{"formula": "low-density amorphous InGaZnO4 (5.53 g/cm³) with an O vacancy", "xc": "HSE06 (relaxed in HSE06) + transition-state theory with r²SCAN prefactors", "remark": "a learned potential made the glass; not checked against measurements", "standard deviation over samples of the activation energy of the defect's diffusivity (charge +2, 100 to 400 °C) [eV]": 0.16}
{"formula": "monoclinic Ga2O3", "case": "vacancy on the O sublattice, threefold-coordinated O site with two octahedral Ga neighbors, charge state +2, free-carrier scattering neglected, defect concentration 1×10²⁰ cm⁻³, directionally averaged", "xc": "PBEsol (partly with r²SCAN force constants) + T-matrix and Boltzmann transport", "remark": "the same calculation in r2SCAN missed its lab check on dopants that give free carriers; the defect's scattering is probably a little low; a lower structure may have been missed; this charge state may not be the stable one", "lattice thermal conductivity at 200 K [W/(m K)]": 16.9, "lattice thermal conductivity at 400 K [W/(m K)]": 9.28, "lattice thermal conductivity at 600 K [W/(m K)]": 6.54}
{"formula": "gaseous AsH2Ph", "case": "name: phenylarsine", "xc": "CCSD(T)//ωB97X-D3(BJ)", "remark": "not checked against measurements", "vertical ionization energy [eV]": 9.32, "adiabatic ionization energy [eV]": 8.51}
{"formula": "amorphous indium gallium zinc oxide with an atomic ratio of In:Ga:Zn = 4:1:1", "case": "O atom (bonded to 2 In and 1 Ga at 1.90 to 2.13 Å), no defects, quench #1", "xc": "r²SCAN", "remark": "such values missed their lab check; a learned potential made the glass", "quadrupole coupling C_Q of ¹⁷O [MHz]": 4.73, "field-gradient asymmetry η": 0.20}
{"formula": "amorphous Si3N4 with 4.3 NH2 and 4.3 NH per nm²", "case": "reaction N-H* + MoCl5 → N-MoCl4* + HCl at a full inhibitor layer of butylamine (bound by BuNH2 → C4H11N*; 1.7 per nm²), 1.16 nm² cell", "xc": "rev-vdW-DF2//r²SCAN+rVV10", "remark": "not checked against measurements; its edge-sharing tetrahedra may be unusually reactive; its electronic state is in doubt; one patch of a glass that a learned potential made; the separated products may be too high; the slab has a lower form", "reaction energy (from the separated reactants to the separated products) [eV]": -1.06}
{"formula": "gaseous Mn(OH)", "case": "name: hydroxomanganese", "xc": "PBE0-D3(BJ)//ωB97X-D3(BJ)", "remark": "the quintet is spin-contaminated, so the true gap may differ much", "electronic energy of the quintet relative to the septet [eV]": 0.57}
{"formula": "glassy CaMgSi2O6", "case": "reaction Si-O + H2O → Si-OH + H-O of one molecule with one Si-O bond, at one 1.61 Å bond between the attacked Si (bonded to 4 O) and the leaving O (bonded to 1 Si and 3 Ca, at 94°, 105° and 136° to the bond), selected for its low transition state", "xc": "r²SCAN+rVV10", "remark": "this method missed its lab check on reaction energies; a learned potential made the glass; other bonds change too; the search is unsure in glasses with a metal; the attacked bond doesn't fully break", "reaction energy (from the free gas and the empty glass, negative if favourable) [eV]": -0.14}
{"formula": "ferroelectric Pca21 HfO2 with the La_Hf–V_O pair at a head-to-tail 90° (011) domain wall", "case": "a twin that exchanges b and c, by the operation (a,c,b), charge +1, defect at (0, 0, 0) and (0.25, -0.25, -0.25) of the non-polar parent's cell, 3-fold O site, one defect per 74 Å² of wall", "xc": "PBEsol on r²SCAN+rVV10 geometries", "remark": "not checked against measurements; the periodic cell distorts the wall's potential step; uncorrected for its images' field, which can attract the wall", "size of its energy difference between the two domains [eV]": 0.000}
{"formula": "zero-bias MIM junction of FE Hf0.5Zr0.5O2(001) (Pca2_1) with Mo(110) on both sides", "case": "8 cation planes thick, ordered alloy, bcc Mo strained to fit the film, abrupt single-domain model, polarization counted from cubic fluorite, with Ti in place of all the outermost cations at its top interface, polarized away from the top interface", "xc": "LDA on r²SCAN+rVV10 geometries", "remark": "not checked against measurements", "shift of the top interface's electron barrier from the stoichiometric interface's [eV]": -0.26}
{"formula": "GaN", "case": "W at an interstitial site (W_i), net spin moment: 0 μB for charge +4, 1 μB for charge +3, metastable defect configuration for charge +3", "xc": "DD-r²SCAN", "remark": "such values missed their lab check", "vertical emission energy if radiative (electron capture at charge +4) [eV]": 1.17, "vertical photoionization energy (electron release from charge +3) [eV]": 3.07, "vertical emission energy if radiative (hole capture at charge +3) [eV]": 0.62, "vertical photoionization energy (hole release from charge +4) [eV]": 2.52}
{"formula": "Cu2O(100) with 5.6 bridging OH per nm² (a model of copper's native oxide)", "case": "reaction Hf(NMe2)4 → Hf(NMe2)3* + NMe2* (Hf(NMe2)4 = tetrakis(dimethylamido)hafnium) at a full inhibitor layer of acetylacetone (enol) (bound by Hacac + OH* → C5H7O2* + H2O; 2.8 per nm²), 1.43 nm² cell, gas at 10 Pa", "xc": "transition-state theory on rev-vdW-DF2//r²SCAN+rVV10", "remark": "not checked against measurements; a higher saddle may lie on the way; an unconfirmed saddle; in the adsorbed product the ligand only bridges to the surface; the product can fall back, so it assumes a further step that takes 1 s; with estimated vibrations", "log10 of the net rate per site in s⁻¹, ignoring competing reactions (150 °C)": -45.7, "log10 of the net rate per site in s⁻¹, ignoring competing reactions (250 °C)": -40.5, "log10 of the net rate per site in s⁻¹, ignoring competing reactions (350 °C)": -37.0}
{"formula": "the gas-phase dissociative ionization e⁻ + SiMe2F(NHSiMe3) → SiMe2F + NHSiMe3⁺ (rearranged) + 2 e⁻", "xc": "r²SCAN-D4//ωB97X-D3(BJ)", "remark": "not checked against measurements", "thermochemical threshold energy at 0 K [eV]": 10.61}